Calculated properties

* Bi4Te3Se3 (R-3m, rhombohedral): r2SCAN+D3(BJ) (remark: doubtful: the cell and its end members may not have kept one structure) mixing energy relative to Bi2Te3 and Bi2Se3 in the R-3m structure 10.77 meV per atom
* Bi4TeSe5 (R3m, rhombohedral): PET-MAD-S 1.6+D3(BJ) (machine-learned potential) (remark: doubtful: the cell and its end members may not have kept one structure) mixing energy relative to Bi2Te3 and Bi2Se3 in the R-3m structure -3.136 meV per atom
* Bi4Te5Se (R3m, rhombohedral): GFN1-xTB (tight binding) (remark: doubtful: the cell and its end members may not have kept one structure) mixing energy relative to Bi2Te3 and Bi2Se3 in the R-3m structure 1.432 meV per atom